Calculated properties

According to PBEsol, rhombohedral ZnNiPdSr (space group #160) has an electronic density of states near the Fermi level (within about 0.2 eV) of 0.633 states/eV per atom, an average electron speed at the Fermi level of 4.340 10⁵ m/s, a Voigt–Reuss–Hill shear modulus of 21.21 GPa, a Young's modulus E in the Hill approximation of 57.54 GPa, a C11 of 157.9 GPa and a C12 of 84.44 GPa.
At the PBEsol level, cubic TaHfF6 (space group #225) (remark: doubtful: a missing or small moment may come from starting with too little spin, or none) shows a ΔEf of -2.77 eV/atom.
According to AM05, GaB2NP2 (space group P3m1) has a hole eff. mass (directional harmonic avg.) of 0.367 m0.
At the LAK level, triclinic ScCsGeBr3Cl3 (space group #1) (remark: doubtful) shows a hole eff. mass (directional harmonic avg.) of 5.335 m0.
According to SCAN, cubic Ru2NbZr (space group #225) has a cell volume per atom of 16.4 Å^3/atom.
At the HSE06 level, Ta2Fe3Mn (space group R-3m) (remark: without LO-TO splitting) shows a highest phonon wavenumber at q = 0 (without LO–TO splitting) of 393 1/cm.
At the PBEsol level, La5NaS8 (space group I-4) shows a cell volume per atom of 22.8 Å^3/atom.
At the SevenNet-l3i5 (machine-learned potential) level, triclinic GaInZnSe3Te (space group #1) shows a frequency of the lowest Γ-point optical mode (negative values denote imaginary frequencies) of 62.34 1/cm.
According to rMS-RPBEl, trigonal HfZnN2 (space group #156) has a cell volume per atom of 12.2 Å^3/atom.
At the PBEsol level, rhombohedral Ga2In3As4Sb (space group #160) (at 3 GPa) shows a frequency of the lowest Γ-point optical mode (negative values denote imaginary frequencies) of 23.09 1/cm.
According to r²SCAN, tetragonal AgPd3Hf2 (space group #99) has a frequency of the lowest Γ-point optical mode (negative values denote imaginary frequencies) of 77.12 1/cm.
At the r²SCAN level, K2YO6I (space group Fm-3m) (remark: without LO-TO splitting) shows a highest phonon wavenumber at q = 0 (without LO–TO splitting) of 797 1/cm.